VCrBr6, 2D sheet
functional: DFT-r2SCAN
remark: doubtful: it includes the strain energy of another functional's geometry
formation enthalpy: -1.23 eV atom⁻¹

SnGeS2Se2 (C2)
functional: DFT-PBEsol
theoretical energy band gap: 1.54 eV

Bi2TeSe2 (C2/m), sheet, 1 layer
functional: PET-MAD-S 1.6+D3(BJ) (machine-learned potential)
cleavage energy Ecl: 0.34 J/m^2

orthorhombic NiAl2 (Immm, orthorhombic)
functional: DFT-PBEsol
DOS within ~0.2 eV of EF: 0.266 states/eV per atom
average Fermi velocity: 7.822 10⁵ m/s

ZrLi (P4/nmm)
functional: PET-OMat-S (machine-learned potential)
atomic volume: 22.0 Å3/atom

cubic Mg3Ru2 (P4132, cubic), (001) slab, 3.5 Å slab
functional: DFT-PBE
γ_surf: 1.42 J/m^2

trigonal ordered PtS0.5Se0.5Te (P3m1, trigonal), (11-20) slab, 5.8 Å slab
functional: DFT-PBEsol
average nearest-neighbor distance: 2.470 Å
slab thickness between the outermost nuclei: 3.728 Å
min. internuclear distance: 2.310 Å

orthorhombic palladium diselenide, neutral missing selenium atom (V_Se), 24-atom simulation cell
functional: optB88-vdW
DOS within ~0.4 eV of EF: 0.631 states/eV per atom